{"formula": "AlN", "case": "Be–B defect pair (BeAl–BAl), q = 0, S = 1/2, approximately C1 symmetry", "xc": "DD-PBE0 on HSE06 geometries", "spin population summed over all Al atoms [electrons]": 0.01, "spin population summed over all B atoms [electrons]": -0.01, "spin population summed over all Be atoms [electrons]": 0.01, "spin population summed over all N atoms [electrons]": 0.99}